According to vdW-DF-cx, Cl substituting for S in AgGaOS (Pmm2) (12.5% Cl) has a density of states within about 0.4 eV of the Fermi energy of 0.094 states/eV per atom.